compound & symmetry & functional & result \\
\hline
Ru$_{5}$WSc$_{2}$B$_{2}$ & P4/mbm & r²SCAN & absorption of a small sphere in water (400 to 700 nm) 7.7 μm²/μm³; absorption of a small sphere in water (700 to 1350 nm) 3.9 μm²/μm³ \\
PtPd$_{2}$Te$_{2}$ & Ibam & r²SCAN & resistivity times mean free path along worst axis 18.7 ×10⁻¹⁶ Ω m² \\
Rh$_{3}$Ti$_{5}$ & P4/mmm & r²SCAN & mean Bader charge (Ti) 1.00 e; mean Bader charge (Rh) -1.56 e \\
V$_{2}$TiNa$_{2}$Se$_{6}$ & P$\bar{1}$ & r²SCAN & hole mass (at 9° from [10−1]) 0.95 m_e; hole mass (at 22° from the normal to the bc plane) 1.4 m_e; hole mass (at 3° from the normal to the ac plane) 13 m_e \\
CaLaPd4In2 & P-6m2 & r²SCAN & width of hyperbolic range 0.00 eV; mean interband ε2 from 800 to 2500 nm 26 \\
Pt$_{4}$NiCa$_{2}$Si$_{3}$ & P$\bar{4}$m2 & r²SCAN & electrons per atom (filled shells, Ni 3d) 8.9; band centre from the Fermi level (filled shells, Ni 3d) -1.52 eV; electrons per atom (filled shells, Pt 5d) 9.1; band centre from the Fermi level (filled shells, Pt 5d) -4.29 eV; electrons per atom (filled shells, Si 3p) 3.1; band centre from the Fermi level (filled shells, Si 3p) -4.18 eV \\
La8Si5As & I-4 & r²SCAN & plasma frequency 1.39 eV; rms Fermi velocity 1.47 ×10⁵ m/s; resistivity times mean free path 43.6 ×10⁻¹⁶ Ω m²; lowest plasma frequency 1.36 eV; highest plasma frequency 1.44 eV; resistivity times mean free path along best axis 40.1 ×10⁻¹⁶ Ω m² \\
NaNiIrO4 & Imma & r2SCAN+U & electrons per atom (filled shells, Ni 3d) 8.2; band centre from the valence band top (filled shells, Ni 3d) -3.19 eV; electrons per atom (filled shells, Ir 5d) 6.4; band centre from the valence band top (filled shells, Ir 5d) -3.87 eV; electrons per atom (filled shells, O 2p) 5.0; band centre from the valence band top (filled shells, O 2p) -3.71 eV \\